DFT results

## trigonal NbV2O6 (P-31m)
DFT-r2SCAN results
mean atomic volume: 10.3 Å^3/atom

## Cs2BaPuO6 (Fm-3m)
DFT-r2SCAN results
mean atomic volume: 19.7 Å^3/atom